Simulation summary

HfSnO<sub>4</sub> (Cmmm) was studied in GGA-PBEsol, where its Hill shear modulus equals 97.05 GPa and its Hill-averaged Young's modulus equals 252.1 GPa.
ZrCo<sub>6</sub>Ge<sub>3</sub>Si<sub>3</sub> (P-6m2) (+0.8% uniaxial strain along [1-100]) was studied in MACE-MPA-0 (machine-learned potential), where its strain energy E<sub>s</sub> equals 0.617 meV atom⁻¹ and its uniaxial normal stress (compression negative) equals 1.925 GPa.
Within r²SCAN, ScB<sub>2</sub>N<sub>3</sub> (Fmm2) is found to have a harmonic mean of the directional hole effective masses of 1.111 m₀.
Co (Fm-3m) was studied in GGA-PBE, where its density ρ equals 8.997 g/cc, its mean NN distance equals 2.487 angstrom, its lattice constant a equals 3.517 angstrom and its Co-site bond length averaged over the 12 nearest neighbours equals 2.487 angstrom. Experiment gives it a density of 8.8 g/cm³ (fcc, 298 K) and a = 3.544 Å (γ (β), face-centered cubic).
Within GGA-PBEsol, Sr<sub>2</sub>SnS<sub>4</sub> (Ama2) (+2% uniaxial strain along [100], other dimensions held) is found to have an electron effective mass m* of 0.39 m₀.
Within rev-vdW-DF2, Cr<sub>2</sub>OSCl<sub>2</sub> (Pmm2) is found to have a magnetization M of 1.00 μ_B/atom.
Within GGA-PBE, Sr<sub>4</sub>ScNbO<sub>8</sub> (C2/m) (remark: doubtful) is found to have an electron effective mass m* of 0.75 m₀.
ordered Ge<sub>0.25</sub>Si<sub>0.75</sub>O<sub>2</sub> (P3) was studied in HSE, where its calculated band gap E<sub>g</sub> equals 6.62 eV.
Fe<sub>3</sub>CoMn<sub>3</sub> (Cm) (+1% biaxial strain in the (100) plane) was studied in LDA (remark: doubtful), where its calculated band gap E<sub>g</sub> equals 0.00 eV.
Y4PSe3 (Pm-3m) was studied in GGA-PBE, where its V/N equals 23.7 Å^3/atom.
Within vdW-DF2, Ti<sub>3</sub>Ta<sub>2</sub>Nb<sub>3</sub>C<sub>4</sub> (P3m1) is found to have an electronic DOS in a window of about ±0.4 eV centered on the Fermi energy of 0.707 states/eV per atom.
SnO<sub>2</sub> (C222<sub>1</sub>) was studied in GGA-PBE, where its ΔE<sub>f</sub> equals -1.29 eV per atom. Experiment gives SnO2 (rutile, P42/mnm) a formation enthalpy of -138.8 kcal/mol.